Calculated properties

amorphous In-Ga-Zn-O (In:Ga:Zn = 2:1:1), In atom (bonded to 5 O; 2.99 Å from the defect) at interstitial H (charge -1; as a hydroxyl; nearest metals Zn at 2.4 Å, Zn at 2.5 Å, In at 2.6 Å, In at 2.8 Å and In at 3.0 Å) by r2SCAN (remark: not checked against measurements; a learned potential made the glass; metals trap two of the electrons, and in HSE06 such forms are almost never as stable as charge +1; without the cell's charged background, about 0.2 eV higher per unit of positive charge; with the core hole its sign may differ) → initial-state In 1s binding energy relative to the average for indium in the defect-free film 0.17 eV, ΔE_B(In 1s, initial state) with respect to the same site in the defect-free cell -0.08 eV